DFT results

crystal	space group	system	experimental value	functional	remark	formation energy [eV/atom]
Ti3Rh2Ag	P4/mmm	-	-	DFT (PBEsol)	-	-0.48
B19 VPt	-	-	-	r2SCAN meta-GGA	-	-0.60
Cd2GeSiP4	#82	-	-	WC	-	-0.15
Li2YGaTe4 (lithium yttrium gallium telluride)	#82	-	-	HSE06 hybrid DFT	doubtful: it includes the strain energy of another functional's geometry	-1.01
B11 TiAu	P4/nmm	-	-	HSE06 hybrid DFT	-	-0.44
Ga4BP5	R3m	-	-	HSE06 hybrid DFT	-	-0.35
MoRh3Ga2 intermetallic	#123	-	-	HSE06 hybrid DFT	-	-0.68
NbRu5 intermetallic	#65	-	-	HSE06 hybrid DFT	-	-0.09
Ta2O5 (tantalum oxide)	#65	relaxed from P2/m	Ta2O5 (phase not stated): formation enthalpy = -488.8 kcal/mol (298 K, combustion calorimetry)	HSE06 hybrid DFT	-	-2.94
Au3SnSb2 (gold tin antimonide)	#139	-	-	PET-OMat-S (machine-learned potential)	-	-0.08
LiAg3	Pm-3m	-	-	RPA@r2SCAN	-	-0.10
ordered In0.8Ga0.2N	#160	-	-	TM	-	-0.04